DFT results

PBE+D3 run on Al3 Ga1 O6 (R3, no. 146), neutral gallium vacancy, 40-atom simulation cell, with respect to the elemental phases (remark: doubtful: it includes the strain energy of another functional's geometry) finished: ΔE_f = 8.60 eV
MEAM (force field) run on Mn2Fe3 (Fmmm) finished: polycrystalline shear modulus in the Voigt-Reuss-Hill approximation = 71.98 GPa, E_Hill = 187.7 GPa, ν (Hill average) = 0.304, speed of sound (longitudinal, polycrystalline) = 5.752 km/s, polycrystalline shear wave velocity = 3.055 km/s, elastic Debye temperature θ_D = 444.6 K
PET-OMat-S (machine-learned potential) run on As1 In1 Pt5 (P4/mmm, no. 123), tin dopant on an indium site, 1/4 substitution finished: ΔE_sub = 0.14 eV
PBE run on Bi1 Br1 O2 Sr1 (Cmcm, no. 63), (100) facet, d_slab = 11.7 Å finished: VBM depth below vacuum = 5.98 eV
r2SCAN run on Sn3Ge8Si3 (Cm) (remark: doubtful: it includes the strain energy of another functional's geometry) finished: enthalpy of formation = 0.09 eV/atom
r2SCAN run on SnSi2Ge3 (P3m1), (11-20) surface, 4.0 Å film, hydrogen-capped (remark: doubtful: it includes the strain energy of another functional's geometry) finished: surface energy γ relative to the bulk crystal and gas-phase H2 = 0.221 J/m2
r2SCAN run on MgCd3Zn2O6 (P3m1), neutral Cd-on-Zn antisite (site 1 of 2), 36-atom cell, from the pure elements finished: ΔE_f = 0.74 eV
PBEsol run on Co1 Fe2 Ni5 (Pmmm, no. 47), aluminum dopant on an iron site, 1/8 substitution finished: density of states N(E) averaged over approximately E_F ± 0.4 eV = 0.795 states/eV per atom, spin polarisation near the Fermi level = -47.71 %, total spin magnetic moment of the cell = 36.96 μ_B, largest local spin magnetic moment μ_spin = 2.741 μ_B
PBEsol run on GdPd3 (Pm-3m) (remark: doubtful) finished: density of states N(E) averaged over approximately E_F ± 0.2 eV = 0.444 states/eV per atom, spin polarisation near the Fermi level = -2.78 %
LDA run on Ge5 Si6 Sn1 (P3m1, no. 156), aluminum dopant on a silicon site (site 3 of 6), with 5.56% aluminum finished: density of states N(E) averaged over approximately E_F ± 0.4 eV = 0.091 states/eV per atom
PBEsol run on TaNb3O10 (Cm) finished: mean nearest-neighbour (NN) distance of tantalum for a coordination number of 6 = 1.984 Å, mean nearest-neighbour (NN) distance of niobium for a coordination number of 6 = 1.990 Å
PBEsol run on magnesium indium sulfide (MgIn2S4) (I4_1/amd, no. 141), arsenic dopant on a sulfur site, 1/16 substitution finished: calculated largest energy gap near the Fermi level = 0.935 eV, calculated HOMO-LUMO gap = 0.000 eV